First-principles data

| Formula | Space group | System | Theory | Remark | Result |
|---|---|---|---|---|---|
| gaseous RuI4 | - | name: ruthenium tetraiodide | ωB97M-V//ωB97X-D3(BJ) | - | cation relaxation energy (E_relaxed − E_neutral geometry) 0.03 eV |
| amorphous multicomponent oxide with In, Ga and Zn cations in a mole ratio of 10:1:1 | - | O atom (bonded to 3 In and 1 Zn; 3.22 Å from the defect) at an O vacancy (charge +2; the missing O was bonded to 2 In and 1 Zn; nearest metals In at 2.1 Å, Zn at 2.2 Å, In at 2.6 Å, In at 3.3 Å and In at 3.4 Å) | DFT (r2SCAN) | such values missed their lab check; a learned potential made the glass | ¹⁷O NMR quadrupolar coupling parameter C_Q 2.63 MHz; EFG asymmetry parameter η 0.36 |
| C2H4 on fluorinated monoclinic HfO2(001) with F_br at 7.6 nm⁻² | - | coverage 0.95 per nm², intact | r2SCAN+rVV10 | one of several forms of this termination; the surface is metastable, as it has a lower form | net QTAIM charge of the adsorbate 0.07 e; vacuum level shift upon adsorption -0.45 eV |
| metal-to-metal interface of bcc W(110) with an interfacial Cl dose of 7 × 10¹⁴ at/cm² | - | listed from the bottom up, close-packed rows parallel | r2SCAN + Landauer transport | this method missed its lab check on sharp joins of pure metals; an idealized interface; a lower structure may exist | resistance–area product (RA) 1.53 fΩ m²; mean electron reflection probability 55.0 %; G/A (Landauer) 0.3600 ×10¹⁵ S/m² |
| monoclinic gallium(III) oxide | - | Mg_Ga defect, charge +1, spin 1, on the Ga site with 6 O at a mean 2.00 Å, about C1 symmetry, nucleus: Ga with 4 O at 1.81 to 1.90 Å, 3.34 Å from the atom with the most spin | hybrid DFT (HSE06) | the isotropic part lacks core polarization | ⁶⁹Ga principal hyperfine coupling constant (smallest in magnitude) -28.7 MHz; gallium-69 hyperfine parameter along the principal axis of second-strongest coupling -29.1 MHz; ⁶⁹Ga A-tensor eigenvalue of largest magnitude -30.4 MHz |
| adlayer of TiCp on Al-terminated Al3Ti(110) | - | 1.4 nm² cell | r2SCAN+rVV10//rev-vdW-DF2 | not checked against measurements; may include the slab's own magnetism; the program warned about an electronic state | average formation energy per adsorbate with respect to solid Ti, CH4 gas and H2 gas, 1.4 adsorbates/nm² 4.39 eV |
| process e⁻ + YCl2(SH) → YCl2⁻ + SH (DEA, gas phase) | - | - | CCSD(T)//ωB97X-D3(BJ) | not checked against measurements | thermochemical reaction threshold ΔE(0 K) 2.39 eV |
| wurtzite AlN with Ca on 12.5% of the cation sites and Sn on 12.5% of the cation sites | - | stress-free, one quasi-random Al36Ca6Sn6N48 cell | hybrid DFT (HSE06) | the same calculation in r2SCAN+rVV10 missed its lab check | k_t² 7.8 % |
| CH3NCH* ⟶ CH3NC* + H* at the Si-terminated (011) facet of RhSi (MnP structure type, lattice constants b < a < c) | - | - | harmonic transition-state theory on rev-vdW-DF2 | this method missed its lab check on barriers | log10 of the forward rate coefficient in s⁻¹ at 200 °C 2.0; log10 of the forward rate coefficient in s⁻¹ at 300 °C 4.0; log10 of the forward rate coefficient in s⁻¹ at 400 °C 5.4; log10 of the reverse rate constant in s⁻¹ at 300 °C, per site at unit coverages 8.6 |
| F on O's site in amorphous In-Ga oxide (In:Ga = 2:1) | - | charge +1, as a fluoride ion, with F bonded to Ga at 1.93 Å, In at 2.35 Å | DFT (r2SCAN) | a learned potential made the glass | highest local vibrational mode frequency of the defect (harmonic, frozen host) 359 cm^-1; Bader charge on that F atom -0.79 e |
| β-phase ZrF4(-111) | - | top Zr atom (originally bonded to 6 F) carrying 2 OCH3 (the surface has 2 F fewer), 1.80 nm² cell | r2SCAN+rVV10 | - | atomic charge of Zr from Bader analysis 2.79 e; sum of the Bader charges of the ligands -1.12 e; outward displacement Δz of the zirconium atom -0.04 Å; shortest zirconium–surface bond length 2.03 Å; number of bonds still linking the Zr atom to the surface 4 |
| YNiGe2 | Cmcm | r2SCAN structure, axes a < c < b | PBEsol + Boltzmann transport with a constant mean free path | the same calculation in r2SCAN missed its lab check | apparent Hall density at T = 295 K based on the magnitude of the average R_H 2.52 ×10²² cm⁻³; μ_H/λ at 295 K (mean free path λ in nm) 1.66 cm2/V·s |
| gaseous Cu(CO)⁻ | - | singlet, in loosely held pieces, anion of: carbonylcopper | ωB97X-D3(BJ) | a ground state's spin is unsure | harmonic wavenumber of normal mode 1 of 3 in order of increasing frequency 20 cm^-1; harmonic wavenumber of normal mode 2 of 3 in order of increasing frequency 119 cm^-1; harmonic wavenumber of normal mode 3 of 3 in order of increasing frequency 2197 cm^-1 |
| amorphous SiO2 surface at a coverage of 4.1 OH per nm² | - | W atom (in a molecule with no bond to the surface; bonded to 6 C) of intact adsorbed W(CO)6, coverage 0.69 per nm² | HSE06 ΔSCF on r2SCAN+rVV10 geometries | its lab check passed, but had no case like this; one small patch, and a learned potential made the glass; the surface is metastable, as it has a lower form; its calibration, in a metal, may not carry over; less sure for a transition metal in a compound | W 4f7/2 core-level binding energy (CLBE, from the surface's pre-adsorption vacuum level, aligned to one measured peak) 37.57 eV |
| Ge–O bond cleavage in GeCl3-OGeH3 (a cluster model of GeO2) by HCl in aqueous solution | - | 3 further explicit waters, etchant at 1 mol/L, its parts already together, associative path | ωB97M-V/C-PCM//B3LYP-D4 | this method missed its lab check | ΔG_PC relative to isolated reactants (T = 25 °C) 31.7 kJ mol⁻¹ |
| amorphous In-Ga-Zn oxide (In:Ga:Zn = 5:1:3) | - | Zn atom (bonded to 4 O; 3.88 Å from the defect) at interstitial H (charge +1; as a hydroxyl; nearest metals Zn at 2.2 Å, Ga at 2.5 Å, In at 2.7 Å, In at 2.7 Å and In at 2.7 Å) | DFT (r2SCAN) | such values missed their lab check; a learned potential made the glass; the structure isn't a minimum in HSE06 | ⁶⁷Zn quadrupolar coupling constant C_Q 18.2 MHz; EFG asymmetry parameter η 0.60 |